Simulation summary

According to rev-vdW-DF2, atomic Cl adsorbed on Ni/Si-terminated NiSi(111) precovered with 6.9 Cl per nm² (1.16 nm² cell) (remark: this method missed its lab check on clean surfaces; the layer rearranges into a higher form than its reference, and a lower one may exist) has an adsorption energy (negative if bound) of -3.00 eV and a change in adsorption energy from the clean surface (positive if weaker) of 0.84 eV. According to HSE06-D3//r2SCAN+rVV10, W(CO)6 on amorphous HfO2 with 6.7 OH/nm² (coverage 0.84 per nm², intact) (remark: not checked against measurements; one small patch, and a learned potential made the glass) has an adsorption energy (negative if bound) of -1.00 eV. At the ωB97M-V//r2SCAN+rVV10 level, adsorbed NH3 on unpassivated Si(100) with a p(2×2) buckled-dimer reconstruction (coverage 0.85 per nm², intact) (remark: the same calculation in r2SCAN+rVV10 missed its lab check) shows an adsorption energy (negative if bound) of -1.71 eV. According to ωB97M-V//r2SCAN+rVV10, NH3 on amorphous Si3N4 (4.3 F and 4.3 NH per nm²) (coverage 0.86 per nm², intact) (remark: not checked against measurements; one small patch, and a learned potential made the glass; the surface is metastable, as it has a lower form) has an adsorption energy (negative if bound) of -0.75 eV. According to rev-vdW-DF2, Ru(C2H5)Cp(CO)2 adsorbed on Ru(10-15) precovered with 5.9 O per nm² (1.69 nm² cell) (remark: this method missed its lab check on clean surfaces; the layer rearranges into a higher form than its reference, and a lower one may exist; the search may have missed a lower arrangement of the layer) has an adsorption energy (negative if bound) of -2.63 eV and a change in adsorption energy from the clean surface (positive if weaker) of 0.86 eV. At the r2SCAN+rVV10//rev-vdW-DF2 level, CoF2* on Co/Si-terminated CoSi(100) (remark: the same calculation in rev-vdW-DF2 missed its lab check; the energy of spin polarization is rev-vdW-DF2's; some starts fell apart, so it may be short-lived; the slab's lower magnetic state isn't used) shows an adsorption energy (negative if bound) of -2.62 eV. At the ωB97M-V//r2SCAN+rVV10 level, BuNH2 adsorbed on amorphous SiO2 with 4.1 Si-CH3 per nm² (coverage 0.69 per nm², intact) (remark: not checked against measurements; one small patch, and a learned potential made the glass) shows an adsorption energy (negative if bound) of -0.67 eV. At the ωB97M-V//r2SCAN+rVV10 level, CH3F on amorphous Al2O3 with 7.2 OH/nm² (coverage 0.90 per nm², intact) (remark: not checked against measurements; one small patch, and a learned potential made the glass; the surface is metastable, as it has a lower form) shows an adsorption energy (negative if bound) of -0.64 eV. According to optB88-vdW//rev-vdW-DF2, adsorbed BH2OC(CH3)(CHC(CH3)(O)) on Mo(321) (remark: the same calculation in rev-vdW-DF2 missed its lab check) has an adsorption energy (negative if bound) of -3.36 eV and a formation energy (against BH3(g), H2O(g), CH4(g) and H2(g)) of 0.12 eV. According to ωB97M-V//r2SCAN+rVV10, NMe3 adsorbed on diamond(100)-(2×1), with one H on each dimer atom (coverage 0.99 per nm², intact) (remark: not checked against measurements) has an adsorption energy (negative if bound) of -0.44 eV. At the rev-vdW-DF2//r2SCAN+rVV10 level, MoO2Cl2 adsorbed on bare monoclinic ZrO2(-111) (coverage 0.75 per nm², intact) (remark: not checked against measurements; at best metastable, as a reacted form is lower in r2SCAN+rVV10) shows an adsorption energy (negative if bound) of -2.47 eV. At the ωB97M-V//r2SCAN+rVV10 level, atomic N adsorbed on AlN(0001), with NH2 on three in four of the top Al atoms and NH3 on the rest (coverage 1.00 per nm²) (remark: not checked against measurements; the slab has an unscreened polarization field; at best metastable, as a reacted form is lower in r2SCAN+rVV10) shows an adsorption energy (negative if bound) of -0.76 eV and an adsorption energy (against half a free N2 molecule) of 4.25 eV. According to rev-vdW-DF2//r2SCAN+rVV10, SiF4/r-SnO2(110) (clean) (coverage 0.78 per nm², intact) (remark: not checked against measurements; depends on the slab's thickness; at best metastable, as a reacted form is lower in r2SCAN+rVV10) has an adsorption energy (negative if bound) of -0.60 eV. According to r2SCAN+rVV10//rev-vdW-DF2, atomic F adsorbed on Si-terminated C49-TiSi2(021) (axes a < c < b) (remark: the same calculation in rev-vdW-DF2 missed its lab check) has an adsorption energy (negative if bound) of -5.14 eV and a formation energy (against HF(g) and H2(g)) of -1.47 eV. At the rev-vdW-DF2 level, adsorbed HfI3 on the silicon-terminated (210) surface of HfSi (indexed with b < c < a) (remark: this method missed its lab check) shows an adsorption energy (negative if bound) of -4.46 eV and a formation energy (against Hf(s), HI(g) and H2(g)) of -6.53 eV. At the RPBE-D3//r2SCAN+rVV10 level, Ga(NMe2)3 adsorbed on hydroxylated bixbyite In2O3(111), with 3.4 bridging OH per nm² (coverage 0.56 per nm², intact) (remark: not checked against measurements; counts from the monomer, though the vapour can be largely dimers; a bond of the surface opens) shows an adsorption energy (negative if bound) of -2.11 eV.